compound	space group	system	method	remark	result
AgSn	I4/m	-	PET-OMat-S (machine-learned potential)	-	cell volume per atom 23 Å^3/atom
Hf<sub>5</sub>Ti<sub>2</sub>C<sub>7</sub>	C2/m	phosphorus on the carbon site (site 2 of 4), 1 in 21	r²SCAN	-	lattice constant a 5.631 Å; length of lattice vector b 3.250 Å; c lattice constant 18.59 Å; average bond length at the dopant site (6 nearest neighbors) 2.457 Å; relative change in mean atomic volume 2.079 %
Ti<sub>2</sub>TaSi<sub>2</sub>	P4/mbm	-	PET-MAD-S 1.6 (machine-learned potential)	-	modulus of rigidity (Hill average) 104.8 GPa; E<sub>VRH</sub> 253.4 GPa; elastic stiffness constant C<sub>11</sub> 328.7 GPa; elastic stiffness constant C<sub>12</sub> 81.61 GPa; elastic stiffness constant C<sub>13</sub> 79.02 GPa; elastic stiffness constant C<sub>33</sub> 203.5 GPa
(100)-oriented Ta<sub>8</sub>Pd surface	I4/mmm	4.8 Å film	r²SCAN	-	calculated bandgap energy 0.0 eV
ZrIr<sub>7</sub>	Fm-3m	neutral iridium-site vacancy (next to 12 Ir), 32-atom cell, Ir-rich	PET-OMAD-S (machine-learned potential)	-	energy of formation 2.6 eV
α-PbO2-type GeO<sub>2</sub>	-	-	r²SCAN	doubtful	reciprocal of the direction-averaged inverse hole effective mass 0.966 m0
NbMoAg2Al4	Pmm2	neutral Mo-on-Al antisite (site 4 of 4), 32-atom cell, from the pure elements	PBEsol	-	energy of formation 0.5 eV
(11-20)-oriented BaSrZn<sub>2</sub>Sn<sub>2</sub> surface	P-3m1	6.9 Å film	r²SCAN	-	mean NN distance 2.892 Å; height difference between the highest and lowest nuclei in the film 5.029 Å; shortest interatomic contact 2.588 Å